DFT results

[GGA-PBEsol] Heusler ScPd2In: lowest optical phonon at the zone centre (negative if imaginary) = 96.79 cm⁻¹
[MS-B86bl] Al1 In5 Sb6 (space group R3, no. 146) (remark: doubtful: it includes the strain energy of another functional's geometry): formation energy = -0.11 eV per atom
[r2SCAN+rVV10] Al1 Ni1 Zn1 Zr1 (space group P-6m2, no. 187): density of states within about 0.2 eV of the Fermi level = 0.304 states/eV per atom
[MACE-MPA-0 (machine-learned potential)] Lu1 Mn2 Sb2 (space group P-3m1, no. 164): lowest optical phonon at the zone centre (negative if imaginary) = 65.60 cm⁻¹